First-principles data

Within LAK, a (112̄0)-oriented ordered Ga₀.₅Al₀.₅N surface (space group #160) (9.4 Å film) (remark: doubtful: it includes the strain energy of another functional's geometry) is found to have a specific surface energy of 2.2 J/m2.